r2SCAN run on glassy InGaZnO₄, O atom (bonded to 3 Ga; 2.85 Å from the defect) at an O vacancy (charge +2; the missing O was bonded to 2 In, 1 Ga and 1 Zn; nearest metals Zn at 2.5 Å, In at 2.5 Å, Ga at 2.7 Å, In at 2.8 Å and Zn at 3.1 Å) (remark: not checked against measurements; a learned potential made the glass; without the cell's charged background, about 0.2 eV higher per unit of positive charge; with the core hole its sign may differ) finished: initial-state O 1s binding-energy shift (relative to its element's mean in the defect-free film) = -0.35 eV, initial-state O 1s binding-energy shift (relative to the same atom without the defect) = -0.39 eV
r2SCAN run on a-In–Ga–Zn–O with cation ratio In:Ga:Zn = 1:1:2, O atom (of a hydroxyl; neighbours Zn at 2.03 Å (which has 4 O), Zn at 2.07 Å (4 O), In at 2.27 Å (6 O); H at 0.988 Å; 0.99 Å from the defect) at interstitial H (charge +1; as a hydroxyl; nearest metals Zn at 2.2 Å, Zn at 2.5 Å, Zn at 2.5 Å, In at 2.7 Å and Zn at 3.1 Å) (remark: not checked against measurements; a learned potential made the glass; without the cell's charged background, about 0.2 eV higher per unit of positive charge; with the core hole its sign may differ) finished: initial-state O 1s binding-energy shift (relative to its element's mean in the defect-free film) = 1.07 eV, initial-state O 1s binding-energy shift (relative to the same atom without the defect) = 1.74 eV
r2SCAN run on glassy Ga₂O₃, O atom (bonded to 3 Ga; to 4 Ga without the defect; 3.61 Å from the defect) at interstitial H (charge +1; as a hydroxyl; nearest metals Ga at 2.4 Å, Ga at 2.6 Å, Ga at 2.6 Å, Ga at 3.1 Å and Ga at 3.4 Å) (remark: not checked against measurements; a learned potential made the glass; includes a lasting rearrangement of the glass; without the cell's charged background, about 0.2 eV higher per unit of positive charge; with the core hole its sign may differ) finished: initial-state O 1s binding-energy shift (relative to its element's mean in the defect-free film) = 0.19 eV, initial-state O 1s binding-energy shift (relative to the same atom without the defect) = -0.42 eV
r2SCAN run on amorphous In-Ga-Zn oxide (In:Ga:Zn = 5:1:6), O atom (bonded to 2 In and 2 Zn; 3.78 Å from the defect) at an O vacancy (charge 0; the missing O was bonded to 1 In and 3 Zn; nearest metals In at 1.5 Å, Zn at 1.5 Å, Zn at 2.4 Å, Zn at 2.9 Å and In at 3.5 Å) (remark: not checked against measurements; a learned potential made the glass; it may ionize in a larger cell; with the core hole its sign may differ) finished: initial-state O 1s binding-energy shift (relative to its element's mean in the defect-free film) = -0.18 eV, initial-state O 1s binding-energy shift (relative to the same atom without the defect) = 0.10 eV